{"formula": "V_O + 2 H near the a-HfO2/a-In2O3 interface", "case": "1.3 angstroms inside the In2O3 (amorphous) from interface 1", "xc": "TASK", "remark": "one site in one model; the glass itself may hold the carrier; the passivant doesn't stay bonded at the defect; a nearby site is lower; a lower state of another sort isn't counted; the same calculation in HSE06 missed its lab check", "(+4/+2) charge transition level above the VBM of amorphous In2O3 [eV]": 1.80}